freestanding Hf0.5Zr0.5O2 membrane with (100) faces and 6 cation layers, derived from the polar oIII polymorph (Pca2_1), 2 NH3 adsorbed for every 26 Å² of each face, alternately stacked Hf and Zr planes, polar direction parallel to c by r2SCAN+rVV10 (remark: not checked against measurements) → average M–O_4c bond length on the positive polar face 2.25 Å, ⟨q_Bader⟩ of O_4c at the positive polar surface -1.35 e